Calculated properties

r²SCAN predicts that YRu2GeC (Cmcm) has a length of lattice vector a of 3.866 angstrom, a cell length b of 11.09 angstrom and a lattice constant c of 7.256 angstrom.